{"compound": "wurtzite GaN", "space_group": "P63mc", "system": "B on Ga's site next to Be on Ga's site, charge 0, Cs symmetry, local vibrational mode: the 8th highest of 11, in a phonon gap", "method": "r2SCAN", "share of the mode's kinetic energy (on an N 1.70 Å from the defect's Be)": 0.08, "share of the mode's kinetic energy (on an N 1.67 Å from the defect's B)": 0.05}
{"compound": "gas-phase reaction CHCCHCCO → CHCCHC + CO", "method": "a collision-limit estimate on ωB97M(2)//PBE0-D3(BJ) with Lindemann falloff", "remark": "not checked against measurements; a species has a lower, rearranged form; the products need a change of spin", "log10 of an upper bound on the rate constant in s⁻¹ (300 °C, in 100 Pa of N2)": -17.3}
{"compound": "Si", "system": "Sn_Si–Te_Si complex, ground-state configuration in each charge state", "method": "HSE06", "transition level above valence band (+2/+1) [eV]": 0.76, "pressure coefficient of the transition level's height above the valence band (+2/+1) [meV/GPa]": -9, "pressure coefficient of the transition level's depth below the conduction band (+2/+1) [meV/GPa]": -9}
{"compound": "amorphous In-Ga-Zn-O (In:Ga:Zn = 2:1:2)", "system": "O atom (neighbours Zn at 1.98 Å (which has 4 O), Zn at 2.02 Å (5 O), In at 2.11 Å (6 O), In at 2.22 Å (6 O); 3.86 Å from the defect) at interstitial H (charge -1; as H on metal; nearest metals In at 1.8 Å, Zn at 1.9 Å, Ga at 2.7 Å, Zn at 2.8 Å and In at 3.6 Å)", "method": "HSE06 ΔSCF on r2SCAN geometries", "remark": "not checked against measurements; a learned potential made the glass; usually not the lowest form at this charge; includes a lasting rearrangement of the glass; without the cell's charged background, about 0.2 eV higher per unit of positive charge", "core-level O 1s binding-energy shift (relative to its element's mean in the defect-free film) [eV]": -0.65}
{"compound": "2-QL In2S3 film (α-In2Se3 prototype) with AcBbA–BcCaB stacking and a tetrahedral–tetrahedral interface", "system": "in-plane lattice strained +4% along both axes, site letters run upward, cations lowercase and anions uppercase", "method": "LDA", "remark": "not checked against measurements", "calculated band gap [eV]": 0.68}
{"compound": "reaction Ni(CH2CHCH2)(Cp)* → Ni(Cp)* + CH2CHCH2* on Si-terminated NiSi2(111) precovered with 5.2 I per nm²", "system": "lateral cell area: 1.15 nm²", "method": "harmonic transition-state theory on RPBE//rev-vdW-DF2", "remark": "any barrier to entering the layer is left out; may be too fast, as any rise to the separated fragments isn't counted", "log10 of the reaction probability per collision from the gas (300 °C, if the layer doesn't block it)": -14.9}
{"compound": "OH-covered monoclinic HfO2(-111) (2.3 terminal OH nm⁻², 2.3 bridging OH nm⁻²)", "system": "band of the bend of OH bonded to two Hf (mixed with the symmetric Hf-O stretch of OH bonded to two Hf; antisymmetric Hf-O stretch of O bonded to four Hf; the 7th highest in wavenumber of 7 such; one mode per cell) at the reacting site before the step O-H* + O-Hf(OH)3* → (O)2Hf(OH)2* + H2O (earlier: HfCl4 binds at O-H and loses Cl as HCl, then H2O replaces the grafted group's Cl with OH, releasing HCl (three times)), A_cell = 1.3 nm²", "method": "rev-vdW-DF2", "remark": "such values missed their lab check in r2SCAN+rVV10; less sure, as it couples to atoms that were held", "harmonic wavenumber [cm-1]": 402}
{"compound": "reaction Si2Cl6* → 2 SiCl3* on Si-terminated tetragonal MoSi2(112) precovered with 3.2 N(CH3)2 per nm²", "system": "lateral cell area: 1.24 nm²", "method": "rev-vdW-DF2", "remark": "this method missed its lab check on clean surfaces' barriers; DFT didn't follow the whole path; further bonds break past the saddle", "activation barrier from the adsorbed reactant [eV]": 1.67, "energy of the transition state relative to the gas-phase reactant [eV]": 1.09}
{"compound": "In-Ga-O in the amorphous phase (In:Ga at. ratio 1:2)", "system": "O atom (bonded to 2 In and 2 Ga; 2.80 Å from the defect) at an O vacancy holding two H (charge +2; as one H on metal and a hydroxyl; the missing O was bonded to 2 Ga; nearest metals Ga at 1.8 Å, Ga at 2.0 Å, Ga at 2.7 Å, In at 3.3 Å and In at 3.5 Å)", "method": "LAK on r2SCAN geometries", "remark": "such values missed their lab check; a learned potential made the glass", "quadrupole coupling C_Q of ¹⁷O [MHz]": -3.11}
{"compound": "wurtzite BeO", "system": "Li_Be center, charge -1, atom: Be with 4 O at 1.58 to 1.67 Å, 2.7 Å from the defect", "method": "r2SCAN ΔSCF", "remark": "such values missed their lab check, which had only other elements", "core-level Be 1s binding-energy shift (relative to the perfect crystal) [eV]": -0.81}
{"compound": "alpha-Al2O3", "space_group": "R-3c", "system": "C on Al's site next to La on Al's site, charge +1, C1 symmetry, local vibrational mode: the 3rd highest of 3, mostly of atoms other than the defect's C", "method": "r2SCAN", "remark": "its lab check passed, but had no case like this", "harmonic wavenumber [cm-1]": 1058}
{"compound": "Ir in place of one Al atom in the top plane of the Al-terminated γ-TiAl(110) surface", "system": "indices of the four-atom cell", "method": "rev-vdW-DF2", "remark": "this method missed its lab check on pure metals", "substitution energy (Ir taken from solid Ir, Al returned to solid Al) [eV]": -0.49, "segregation energy (from the like site 5.5 Å deep, negative if this site is favored) [eV]": 0.50}
{"compound": "Co", "space_group": "Fm-3m, no. 225", "system": "atomic N adsorbate on the (111)-oriented surface, unreconstructed stepped (332), B-step geometry (close-packed, triangular microfacet), terraces of 11.3 Å, N adsorbed at the step at one per 7.3 Å, bonded Co: 1 on the terrace, 1 at the step edge, 2 at the step foot", "method": "PBEsol", "remark": "not checked against measurements", "energy relative to its best terrace site [eV]": -0.11}
{"compound": "bond scission in SiH3SiH2* to give SiH3* and SiH2* on NiSi(010) with a mixed Ni–Si termination (axis convention b < a < c)", "method": "harmonic transition-state theory on RPBE//rev-vdW-DF2", "remark": "a pose with a barely broken bond is lower; further bonds break past the saddle", "log10 of the backward rate constant in s⁻¹ (300 °C, per site at unit coverages)": 6.4}
{"compound": "amorphous In-Ga oxide (In:Ga = 3:1)", "system": "H on metal at an O vacancy holding two H (charge 0)", "method": "LAK on r2SCAN geometries", "remark": "such values missed their lab check, which had only other elements; a learned potential made the glass", "size of the quadrupole coupling C_Q of ²H (mean over 16 sites) [MHz]": 0.072, "size of the quadrupole coupling C_Q of ²H (lowest of 16 sites) [MHz]": 0.033, "size of the quadrupole coupling C_Q of ²H (highest of 16 sites) [MHz]": 0.110, "scatter (1σ) of the size of the quadrupole coupling C_Q of ²H (over 16 sites) [MHz]": 0.022, "size of the quadrupole coupling C_Q of ²H (mean over the 6 sites where it's bonded to 2 In) [MHz]": 0.060, "size of the quadrupole coupling C_Q of ²H (mean over the 7 sites where it's bonded to 1 In and 1 Ga) [MHz]": 0.085}
{"compound": "Ta2AlC", "space_group": "P63/mmc, no. 194", "system": "Ti_Al center", "method": "PBEsol on r2SCAN geometries", "remark": "not checked against measurements", "solution energy (against bulk Ti and bulk Al) [eV]": 0.54}
{"compound": "In-Zn-O in the amorphous phase (In:Zn at. ratio 5:1)", "system": "In atom (bonded to 5 O and 1 H; to 5 O without the defect; 1.90 Å from the defect) at interstitial H (charge -1; as H on metal; nearest metals In at 1.8 Å, In at 1.9 Å, Zn at 2.2 Å, Zn at 3.5 Å and In at 3.5 Å)", "method": "r2SCAN", "remark": "not checked against measurements; a learned potential made the glass; usually not the lowest form at this charge; without the cell's charged background, about 0.2 eV higher per unit of positive charge; with the core hole its sign may differ", "initial-state In 1s binding-energy shift (relative to its element's mean in the defect-free film) [eV]": -0.22, "initial-state In 1s binding-energy shift (relative to the same atom without the defect) [eV]": 0.14}
{"compound": "Ga-Zn-O in the amorphous phase (Ga:Zn at. ratio 2:1)", "system": "O atom (bonded to 1 Ga and 2 Zn; 2.17 Å from the defect) at an O vacancy holding one H (charge +1; as H on metal; the missing O was bonded to 2 Ga and 1 Zn; nearest metals Ga at 2.1 Å, Zn at 2.4 Å, Ga at 2.5 Å, Ga at 2.6 Å and Zn at 3.2 Å)", "method": "r2SCAN", "remark": "not checked against measurements; a learned potential made the glass; without the cell's charged background, about 0.2 eV higher per unit of positive charge; with the core hole its sign may differ", "initial-state O 1s binding-energy shift (relative to its element's mean in the defect-free film) [eV]": -0.17, "initial-state O 1s binding-energy shift (relative to the same atom without the defect) [eV]": 0.22}
{"compound": "CaF2", "space_group": "Fm-3m, no. 225", "system": "Cr_i center", "method": "DD-RSH-CAM", "remark": "a lower state may be missing; less sure for a partly filled d or f shell; the host's gap may be too wide; this method missed its lab check", "transition level above valence band (+3/+2) [eV]": 6.04, "transition level below conduction band (+3/+2) [eV]": 7.30, "transition level above valence band (+2/+1) [eV]": 9.18, "transition level below conduction band (+2/+1) [eV]": 4.17, "transition level above valence band (+1/-1) [eV]": 11.31, "transition level below conduction band (+1/-1) [eV]": 2.03}
{"compound": "polar Pca2₁ phase of ZrO2 with 3.12 cat.% Ba and 6.25 cat.% Ta", "system": "unstressed, a single quasi-random Zr29Ta2BaO64 supercell, uniform P reversal in which polar and spacer layers trade places", "method": "LDA", "remark": "not checked against measurements", "switching barrier [meV per formula unit]": 38.1, "energy of the reversed state relative to the start, with the dopants left in place [meV per formula unit]": 0.7, "spontaneous polarization (half the charge switched along c) [μC/cm²]": 56.4}
{"compound": "N on O's site with added H near the interface of amorphous SiO2 on amorphous InGaZnO4 (model 2)", "system": "1.8 Å into the amorphous SiO2 from interface 1", "method": "HSE06", "remark": "one site in one model; the passivant doesn't stay bonded at the defect; includes a wider rearrangement of the stack; an unsure charge correction; this method missed its lab check", "transition level above valence band of amorphous InGaZnO4 (+4/0) [eV]": 0.85}
{"compound": "N-adatom-decorated AlN(0001)-(2×2) covered with H apart from the reacting site", "system": "reaction OH* + H* → H2O(g) (recombinative desorption) at an adatom and the nearest rest atom (N-H and Al-OH), lateral cell area of 1.00 nm²", "method": "r2SCAN+rVV10", "remark": "the saddle may be that of another motion", "H-O distance at the transition state (a bond that the reaction forms) [Å]": 0.98, "N-H distance at the transition state (a bond that the reaction breaks) [Å]": 2.75, "Al-O distance at the transition state (a bond that the reaction breaks) [Å]": 1.95, "lower bound on the transition state's imaginary frequency [cm-1]": 160}
{"compound": "NbAl3", "space_group": "I4/mmm, no. 139", "system": "D022 structure, [100] tensile loading, all other stress components relaxed to zero", "method": "PBEsol", "remark": "past the first instability in r2SCAN", "true tensile stress (at 15% tensile strain) [GPa]": 21.7, "true tensile stress (at 15.6% tensile strain) [GPa]": 21.3, "true tensile stress (at 16.2% tensile strain) [GPa]": 20.3, "true tensile stress (at 17.5% tensile strain) [GPa]": 2.50}
{"compound": "amorphous In-Ga-Zn-O (In:Ga:Zn = 1:4:1)", "system": "Ga atom (bonded to 5 O at 1.81 to 2.07 Å), defect-free quenched configuration #7", "method": "r2SCAN with semicore states", "remark": "such values missed their lab check; a learned potential made the glass", "quadrupole coupling C_Q of ⁷¹Ga [MHz]": -25.2}